Computed values

r2SCAN predicts that Ba2Ni4Sn3Bi in P-4m2 has a computed band gap Eg of 0.00 eV. vdW-DF-cx gives a sheet of SnInSbTe4 (remark: doubtful: it includes the strain energy of another functional's geometry) an enthalpy of formation of -0.16 eV per atom. mTASK predicts that Cs2SnCl2At2 in I4/mmm has a me* of 0.34 m_e. SevenNet-l3i5 (machine-learned potential) gives YCu2P2Te2O4 in I4/mmm (remark: doubtful: it includes the strain energy of another functional's geometry) an enthalpy of formation of -1.06 eV per atom.